Calculated properties

| compound | system | theory | remark | minimum pseudocubic lattice parameter [Å] | length of the middle pseudocubic axis [Å] | pseudocubic long-axis length [Å] |
|---|---|---|---|---|---|---|
| Ce-doped monoclinic Hf0.5Zr0.5O2 (P21/c) with 6.25% of cation sites substituted | +1% biaxial strain relative to the polar phase's (001) plane, lowest-energy orientation for this phase, one Hf15Zr15Ce2O64 SQS cell | LDA | not checked against measurements | 5.075 | 5.202 | 5.267 |
| scandium and niobium co-doped ZrO2, monoclinic P21/c polymorph, 3.12% and 3.12% of cation sites respectively | no applied stress, one SQS realization with cell contents Zr30ScNbO64 | PBEsol | not checked against measurements | 5.120 | 5.203 | 5.289 |
| tetragonal (P42/nmc) Hf0.5Zr0.5O2 with Y on 6.25% of the cation sites and compensating vacancies on 1.56% of the O sites | clamped to the polar phase's (111) plane at +3% biaxial strain, in its own lowest orientation, one quasi-random Hf15Zr15Y2O63 cell | LDA | not checked against measurements; the tetragonal cell is distorted, and is tetragonal only on average | 5.084 | 5.090 | 5.188 |
| non-polar orthorhombic (Pbcn) HfO2 with Mg on 6.25% of the cation sites and compensating vacancies on 3.12% of the O sites | stress-free, one quasi-random Hf30Mg2O62 cell | r2SCAN+rVV10 | not checked against measurements | 4.959 | 5.166 | 5.581 |
| Ti-doped monoclinic ZrO2 (P21/c) with 9.38% of cation sites substituted | no applied stress, one SQS realization with cell contents Zr29Ti3O64 | LDA | not checked against measurements | 5.055 | 5.152 | 5.223 |
| tetragonal (P42/nmc) Hf0.5Zr0.5O2 with La on 12.5% of the cation sites and compensating vacancies on 3.12% of the O sites | clamped to the polar phase's (111) plane at -2% biaxial strain, in its own lowest orientation, one quasi-random Hf14Zr14La4O62 cell | r2SCAN+rVV10 | not checked against measurements; the tetragonal cell is distorted, and is tetragonal only on average | 5.148 | 5.164 | 5.167 |
| t-Hf0.5Zr0.5O2 (space group P42/nmc) with 6.25% La on cation sites, 1.56% compensating V_O and 3.12% uncompensated V_O, each per O site | no applied stress, one SQS realization with cell contents Hf15Zr15La2O61 | r2SCAN | not checked against measurements; the tetragonal cell is distorted, and is tetragonal only on average | 5.117 | 5.124 | 5.214 |
| Sr-doped tetragonal (P42/nmc) Hf0.5Zr0.5O2 with Sr on 6.25% of cation sites and compensating vacancies on 3.12% of O sites | 0% biaxial strain relative to the polar phase's (001) plane, lowest-energy orientation for this phase, one Hf15Zr15Sr2O62 SQS cell | r2SCAN | not checked against measurements; the tetragonal cell is distorted, and is tetragonal only on average | 5.058 | 5.118 | 5.290 |
| monoclinic P21/c ZrO2 with 6.25% cation-site Gd doping and 1.56% of O sites vacant for charge compensation | +1% biaxial strain relative to the polar phase's (111) plane, lowest-energy orientation for this phase, one Zr30Gd2O63 SQS cell | r2SCAN+rVV10 | not checked against measurements | 4.995 | 5.125 | 5.330 |
| Sc-doped tetragonal (P42/nmc) Hf0.5Zr0.5O2 with Sc on 6.25% of cation sites and compensating vacancies on 1.56% of O sites | 0% biaxial strain relative to the polar phase's (111) plane, lowest-energy orientation for this phase, one Hf15Zr15Sc2O63 SQS cell | PBEsol | not checked against measurements | 5.054 | 5.056 | 5.162 |
| tetragonal (P42/nmc) ZrO2 with Ce on 6.25% of the cation sites | clamped to the polar phase's (001) plane at -1% biaxial strain, in its own lowest orientation, one quasi-random Zr30Ce2O64 cell | PBEsol | not checked against measurements | 5.026 | 5.107 | 5.221 |
| antipolar o-Hf0.5Zr0.5O2 (Pbca) with Si substituted at 6.25% of the cation sites | 0% biaxial strain relative to the polar phase's (111) plane, lowest-energy orientation for this phase, one Hf15Zr15Si2O64 SQS cell | LDA | not checked against measurements | 4.968 | 5.003 | 5.174 |
| tetragonal polymorph of Hf0.5Zr0.5O2 (P42/nmc) with 12.5% of its cation sites taken by La and 12.5% by Ta | no applied stress, one SQS realization with cell contents Hf12Zr12La4Ta4O64 | LDA | not checked against measurements; the tetragonal cell is distorted, and is tetragonal only on average | 5.108 | 5.120 | 5.136 |
| tetragonal (P42/nmc) HfO2 with Si on 6.25% of the cation sites, with the dopants filling adjacent cation planes in turn, normal to the polar phase's b axis | stress-free, Hf30Si2O64 cell | LDA | not checked against measurements | 4.993 | 5.000 | 5.054 |
| Yb-doped tetragonal (P42/nmc) HfO2 with Yb on 6.25% of cation sites and compensating vacancies on 1.56% of O sites | no applied stress, one SQS realization with cell contents Hf30Yb2O63 | r2SCAN | not checked against measurements; the tetragonal cell has distorted in this method | 5.076 | 5.097 | 5.182 |
| polar orthorhombic Hf0.5Zr0.5O2 (space group 29) with cation-site Mg at 3.12% and compensating O vacancies on 1.56% of the O sublattice | +3% biaxial strain relative to the polar phase's (111) plane, lowest-energy orientation for this phase, one Zr16Hf15MgO63 SQS cell | LDA | not checked against measurements | 5.063 | 5.065 | 5.247 |